First-principles data

Ge<sub>3</sub>N<sub>4</sub> (I-43d, #220) / LDA (remark: doubtful: it includes the strain energy of another functional's geometry) / energy of formation: -0.41 eV per atom [experimental value: Ge3N4 (phase not stated): formation enthalpy -15.7 kcal/mol (298 K)]
SnCdO<sub>3</sub> (Cm, #8) / r²SCAN / energy of formation: -1.54 eV per atom
PtPdSi (F-43m) / PBE / energy of formation: -0.69 eV per atom
TaW<sub>3</sub>GeSi<sub>7</sub> (Cm, #8) / LAK (remark: doubtful: it includes the strain energy of another functional's geometry) / energy of formation: -0.18 eV per atom
TiZr<sub>2</sub>HfSi<sub>8</sub> (Amm2, #38) / r²SCAN / energy of formation: -0.59 eV per atom
HfO<sub>2</sub> (P4<sub>2</sub>/nmc, #137) / PBE / energy of formation: -3.41 eV per atom [experimental value: HfO2 (monoclinic, P21/c): formation enthalpy -1144.7 kJ/mol (298 K)]
TiCrCN (Cm, #8) / PBEsol / energy of formation: -0.86 eV per atom
GaScS<sub>2</sub>Se (P2/m, #10) / PBE (remark: doubtful: it includes the strain energy of another functional's geometry) / energy of formation: -0.95 eV per atom